formula, space group, method, remark, energy of formation [eV/atom]
cubic GaHf4Se8, "F-43m, #216", AM05, doubtful: it includes the strain energy of another functional's geometry, -1.1
rhombohedral MnMoV3Ti3, "R-3, #148", MACE-MPA-0 (machine-learned potential), -, 0.0